First-principles data

NbP (I41md), free-standing 0.66 nm thick (112) film, 6 atomic layers, unlike faces with the top one Nb-terminated, with 3.4 H atoms/nm² adsorbed in an ordered layer on the top face, 300 K, current along [11-1] by RPBE on rescaled r²SCAN geometries (remark: not checked against measurements; for the clean film: functionals differ widely on its moments) => G_bal/G_bal,clean along the same crystal direction 0.585